bare Ru(0001) surface, reaction [CH3S]* + Ru(tmm)(CO)3 → [CH3S]Ru(tmm)(CO)2* + CO (Ru(tmm)(CO)3 = tricarbonyl(trimethylenemethane)ruthenium) at a full inhibitor layer of methanethiol (bound by MeSH → CH3S* + ½ H2; 6.3 per nm²), A = 1.57 nm² per cell by r2SCAN+rVV10 (remark: an unconfirmed saddle) → reacting Ru···S separation at the transition state 3.33 Å, reacting Ru···C separation at the transition state 2.90 Å